First-principles data

Q: What does LDA give for Al3MoSc2 (space group R-3m, rhombohedral)?
A: The formation energy is -0.45 eV per atom.

Task: estimate the RPA@r2SCAN result for Cr7V (space group Pm-3, cubic).
Answer: formation energy 0.09 eV per atom

Q: What does SCAN+rVV10 give for PbHgF6 (space group R-3, rhombohedral) (remark: doubtful: it relaxed to a cell whose proportions differ from the given one's by over 8%)?
A: The formation energy is -1.84 eV per atom.

Task: estimate the PBEsol result for AlZr4SiN2 (space group P-6m2, hexagonal).
Answer: formation energy -1.25 eV per atom

Q: What does PET-MAD-S 1.6 (machine-learned potential) give for Ca2TeH2 (space group I4/mmm, tetragonal)?
A: The formation energy is -1.15 eV per atom.

Q: What does N12 give for Cs6OTe2 (space group Fm-3m, cubic)?
A: The formation energy is -0.91 eV per atom.

Q: What does OFR2 give for Rh2Mg (space group Fd-3m, cubic)?
A: The formation energy is -0.20 eV per atom.

Q: What does rSCAN give for CdMg5O6 (space group P-3m1, trigonal) (remark: doubtful: it includes the strain energy of another functional's geometry)?
A: The formation energy is -2.72 eV per atom.

Q: What does SCAN give for CuAg (space group Pmma, orthorhombic) (remark: doubtful: it includes the strain energy of another functional's geometry)?
A: The formation energy is 0.12 eV per atom.

Task: estimate the r2SCAN result for Mg2Hg2Sr3P4 (space group P-3m1, trigonal).
Answer: formation energy -0.86 eV per atom

Task: estimate the r2SCAN+D3(BJ)-ATM result for AlZnMgCuS4 (space group I-4, tetragonal).
Answer: formation energy -1.19 eV per atom

Q: What does WC give for Hg3MgSTe3 (space group Amm2, orthorhombic) (remark: doubtful: it includes the strain energy of another functional's geometry)?
A: The formation energy is -0.31 eV per atom.